Simulation summary

CsNaHfCl6 in F-43m by r2SCAN+rVV10 -> mass per unit volume 3.25 g/cm^3, formation energy ΔE$_{cp}$ relative to the most competing phases 49 meV atom⁻¹, cohesive energy E$_c$ 4.09 eV per atom
delafossite CuFeO2 in R-3m by PBE+U -> mass per unit volume 5.30 g/cm^3 [experimental value: density = 5.41 g/cm³ (delafossite)]
VMgNaO$_4$ in Pc, No. 7 by DFT (r2SCAN) -> mass per unit volume 2.50 g/cm^3, cohesive energy E$_c$ 5.30 eV per atom
Cs2MnO3 in Imma by r2SCAN+U -> mass per unit volume 4.86 g/cm^3
Ti2Fe3Si in R-3m by DFT (r2SCAN) -> mass per unit volume 6.23 g/cm^3, formation energy ΔE$_{cp}$ relative to the most competing phases 16 meV atom⁻¹, cohesive energy E$_c$ 5.14 eV per atom, electronic density of states at the Fermi level N(E$_F$) 0.35 per eV per atom
H$_2$O$_2$Cl$_4$ in C2, No. 5 by r2SCAN+D4 -> mass per unit volume 2.08 g/cm^3
LuTaON2 in Pnma by DFT (r2SCAN) -> mass per unit volume 11.18 g/cm^3, formation energy ΔE$_{cp}$ relative to the most competing phases 73 meV atom⁻¹, cohesive energy E$_c$ 7.11 eV per atom
Rb2PdBr4 in P4/mmm by r2SCAN+rVV10 -> mass per unit volume 3.94 g/cm^3, formation energy ΔE$_{cp}$ relative to the most competing phases -3 meV atom⁻¹, cohesive energy E$_c$ 3.05 eV per atom